Simulation summary

* Al1 In3 La12 (space group P4/mmm), neutral point defect Va_In (site 2 of 2), 32 atoms per supercell, pure elements as reference: PET-OMat-S (machine-learned potential) formation enthalpy 2.57 eV
* Al1 Ir1 Mg1 Rh1 (space group F-43m), neutral point defect Ir_Rh, 32 atoms per supercell, pure elements as reference: r2SCAN formation enthalpy 0.29 eV
* CuF3 (space group Im-3), neutral F interstitial, 32-atom cell, F-rich: HSE06 (remark: doubtful: it includes the strain energy of another functional's geometry) formation enthalpy 2.42 eV
* Zr5P2Se4 (space group C2/m), neutral P interstitial, 33-atom cell, from the pure elements: PET-OMAD-S (machine-learned potential) (remark: doubtful: it includes the strain energy of another functional's geometry) formation enthalpy 1.22 eV